Computed values

* Co2Pt8ZnCd (I4/mmm, No. 139), at 5 GPa: rev-vdW-DF2 net magnetic moment μ 0.4 μB per atom
* Ge2In2STe4 (P-3m1): rev-vdW-DF2 volume 28 Å³ per atom
* Si5C3 (R3m, No. 160), +2% uniaxial strain along [0001]: r2SCAN+D3(BJ)-ATM (remark: doubtful) E(ε) − E(0) 6.785 meV per atom
* Ag2HgSnS3Se (Cm, No. 8), +2% uniaxial strain along [010], other dimensions held: GGA-PBEsol E(ε) − E(0) 2.393 meV per atom, σ (uniaxial, tension positive) 1.536 GPa
* Ti4PtLi (P4/mmm), -0.8% biaxial strain in the (110) plane: r²SCAN volume 17 Å³ per atom
* Ag5Sn (P2/m): GGA-PBEsol calculated VBM–CBM gap 0.0 eV
* LuScSi2O7 (C2, No. 5): MGGAC CBM effective mass 1.99 mₑ
* MgIn2SeS3 (P1), +1.2% uniaxial strain along [100]: MGGAC calculated lowest direct bandgap 2.851 eV